According to rev-vdW-DF2, a supported Mo4 cluster on CH3-modified SiO2(101) (α-cristobalite phase, Si-CH3 density 4.9 nm⁻²) (lowest-energy geometry found, no chemical reaction with the support) (remark: the same calculation in r2SCAN+rVV10 missed its lab check; a cluster changed between flat and heaped in this method) has a per-atom energy with the bulk metal as zero of 3.59 eV and a per-atom atomisation energy of the adsorbed cluster into gas-phase atoms, leaving the clean slab of 3.17 eV.
According to r2SCAN+rVV10, a 6-atom Rh cluster on a free monolayer of MoS2, with one top S in 16 missing (lowest form found, unreacted with the surface) (remark: this method missed its lab check; rests on an intact structure that is metastable against reacting with the surface; the program warned about an electronic state) has a per-atom energy with the bulk metal as zero of 1.66 eV and a per-atom atomisation energy of the adsorbed cluster into gas-phase atoms, leaving the clean slab of 4.13 eV.
At the r2SCAN+rVV10 level, a 3-atom copper cluster adsorbed on the (2×1)-reconstructed Si(100) surface passivated by one NH2 and one H per dimer, with all NH2 aligned on one side of the row (lowest-energy geometry found, no chemical reaction with the support) (remark: this method missed its lab check; may include a change of the surface itself; an atom lies within the surface; rests on an intact structure that is metastable against reacting with the surface; the flat form may be barely stable, or a saddle) shows a per-atom energy with the bulk metal as zero of 1.25 eV and a per-atom atomisation energy of the adsorbed cluster into gas-phase atoms, leaving the clean slab of 2.89 eV.
At the r2SCAN+rVV10 level, a 6-atom W cluster on bare monoclinic HfO2(-111) (lowest form found, unreacted with the surface) (remark: this method missed its lab check) shows a per-atom energy with the bulk metal as zero of 2.91 eV and a per-atom atomisation energy of the adsorbed cluster into gas-phase atoms, leaving the clean slab of 5.44 eV.
According to RPBE, a 3-atom Cu cluster on TiN(111), with a full layer of O in the places of the next N, and H on one O in three (lowest-energy geometry found, no chemical reaction with the support) (remark: the same calculation in r2SCAN+rVV10 missed its lab check; an idealized termination) has a per-atom energy with the bulk metal as zero of 1.42 eV and a per-atom atomisation energy of the adsorbed cluster into gas-phase atoms, leaving the clean slab of 1.62 eV.
At the r2SCAN+rVV10 level, 3-atom Co cluster on clean Ge(100), p(2×2) asymmetric-dimer reconstruction (lowest-energy configuration found, surface reaction allowed) (remark: this method missed its lab check; may include a change of the surface itself; an atom lies within the surface; it reacts with the surface, and a lower structure may well be missing; the reference is hcp Co, though this method puts fcc lower) shows a per-atom energy with the bulk metal as zero of 0.93 eV.
According to rev-vdW-DF2, the Cu_3 cluster on H-terminated Si0.5Ge0.5(100)-(2×1) (one H per dimer atom) (lowest-energy geometry found, no chemical reaction with the support) (remark: the same calculation in r2SCAN+rVV10 missed its lab check; rests on an intact structure that is metastable against reacting with the surface; the flat form isn't level) has a per-atom energy with the bulk metal as zero of 1.35 eV and a per-atom atomisation energy of the adsorbed cluster into gas-phase atoms, leaving the clean slab of 2.25 eV.
According to r2SCAN+rVV10, a 4-atom Pd cluster on Cu(111) (lowest form found, unreacted with the surface) (remark: this method missed its lab check; a larger cell may hold a lower, longer shape; this method wrongly makes the bulk metal magnetic) has a per-atom energy with the bulk metal as zero of 0.51 eV.